DFT results

crystal	space group	system	theory	remark	surface energy [J/m2]	observed
Tb₂PbN(101̄2) slab	P6₃/mmc	-	r2SCAN	-	1.17	-
Sr₂GeS₄(101̄) slab	P2₁/m	-	r2SCAN	-	0.32	-
Ti8ON3	C2/m	(201) surface	r2SCAN	-	1.89	-
LiCa₄B₃N₆(100) slab	Im3̄m	another cut	r2SCAN	may be polar	1.73	-
TlSeS	C2	(010) surface	r2SCAN+rVV10	perhaps lowered by a distortion	0.32	-
Sr₆Mg₂₃(331) slab	Fm3̄m	-	r2SCAN	-	0.72	-
TlFe2Cl6	P-31m	(10-10) surface	r2SCAN	-	0.09	-
TiO2(B)	C2/m	(001) surface	r2SCAN	-	0.62	TiO2 (rutile, P42/mnm): mean surface energy = 2.2 J/m² (surface enthalpy)